{"compound": "γ′-Co4N", "system": "ferromagnetic", "method": "GGA-PBEsol", "E_f [eV per atom]": 0.03}
{"compound": "monoclinic Hf4S5TeSe2", "space_group": "Cm", "method": "LDA", "remark": "doubtful: it includes the strain energy of another functional's geometry", "E_f [eV per atom]": -1.45}
{"compound": "trigonal WMo", "space_group": "P3m1", "method": "r²SCAN", "E_f [eV per atom]": 0.44}
{"compound": "monoclinic LuYO3", "space_group": "P21/m", "method": "MACE-MPA-0+D3(BJ) (machine-learned potential)", "E_f [eV per atom]": -3.81}
{"compound": "orthorhombic AlAuH4", "space_group": "Cmmm", "method": "rev-vdW-DF2", "E_f [eV per atom]": 0.23}
{"compound": "MoWSe4", "system": "sheet", "method": "GGA-PBE", "remark": "doubtful: it includes the strain energy of another functional's geometry", "E_f [eV per atom]": -0.52}
{"compound": "trigonal WSiC2", "space_group": "P3m1", "method": "PET-OMat-S (machine-learned potential)", "E_f [eV per atom]": 0.23}
{"compound": "HfZrSiGe", "space_group": "Pm", "method": "r²SCAN+rVV10", "remark": "doubtful: it includes the strain energy of another functional's geometry", "E_f [eV per atom]": -0.87}
{"compound": "monoclinic Pb2SiC", "space_group": "Cm", "method": "GGA-PBE", "E_f [eV per atom]": 0.53}
{"compound": "CaZn3Se4", "space_group": "Amm2", "method": "GGA-PBE", "E_f [eV per atom]": -0.89}
{"compound": "Sb4STe5", "space_group": "Pm", "method": "PBEsol+D3", "E_f [eV per atom]": -0.16}
{"compound": "monoclinic GaIn5Sb6", "space_group": "Pm", "method": "GGA-PBE", "E_f [eV per atom]": -0.12}